formula  symmetry  system  method  remark  result
Heusler InCu2Y  -  (110) slab, film 9.2 angstroms in thickness  r2SCAN meta-GGA  doubtful: the cells may differ in a second way, such as a distortion that only some of them made, so their differences needn't come from the stated change  mean nearest-neighbor separation 2.716 angstrom; extent of the slab's atomic coordinates along the surface normal 8.106 angstrom; shortest interatomic distance d_min 2.555 angstrom
trigonal Hf2CN4  P-3m1, No. 164  (11-20) slab, film 3.5 angstroms in thickness  DFT (PBEsol)  -  E_vac − E_CBM 3.30 eV